First-principles data

DD-RSH-CAM run on 4H-SiC [P63mc, no. 186], Ru_Si, on the 2b site with 4 C neighbours at a mean 1.89 Å finished: distance from the Ru atom to its nearest neighbour, C (charge +2) = 1.93 Å, displacement of the Ru atom from the lattice site (charge +2) = 0.01 Å, distance from the Ru atom to its nearest neighbour, C (charge +1) = 1.94 Å, displacement of the Ru atom from the lattice site (charge +1) = 0.02 Å, distance from the Ru atom to its nearest neighbour, C (charge 0) = 1.97 Å, displacement of the Ru atom from the lattice site (charge 0) = 0.01 Å